Simulation summary

* sodium lead iridium oxide (NaPb2IrO6) (#146): r²SCAN states at Fermi level with spin-orbit coupling 0.37 per eV per atom
* AuGe2Te4 (#111): r2SCAN+rVV10 states at Fermi level with spin-orbit coupling 0.48 per eV per atom
* Mn2Ni9Sn (P4/mmm): r²SCAN states at Fermi level with spin-orbit coupling 0.52 per eV per atom
* LiBaHgF6 (P312): r²SCAN states at Fermi level with spin-orbit coupling 0.80 per eV per atom
* Sr2Ir4Ga3Sn (P-4m2): r²SCAN states at Fermi level with spin-orbit coupling 0.42 per eV per atom
* hafnium tantalum telluride (Hf2TaTe6) (#12): r2SCAN+rVV10 states at Fermi level with spin-orbit coupling 0.37 per eV per atom
* intermetallic NaPdHg (#74): r²SCAN states at Fermi level with spin-orbit coupling 0.27 per eV per atom
* intermetallic Mg6Pt2Ag (#164): r²SCAN states at Fermi level with spin-orbit coupling 0.35 per eV per atom
* gold tin germanide (Au7Sn2Ge2) (#12): r²SCAN states at Fermi level with spin-orbit coupling 0.39 per eV per atom
* Sr2PtInO6 (Fm-3m): r²SCAN states at Fermi level with spin-orbit coupling 0.39 per eV per atom
* potassium silver uranium selenide (K2AgUSe4) (#10): r2SCAN+rVV10 states at Fermi level with spin-orbit coupling 0.30 per eV per atom
* UAl (Pmma): r²SCAN states at Fermi level with spin-orbit coupling 1.19 per eV per atom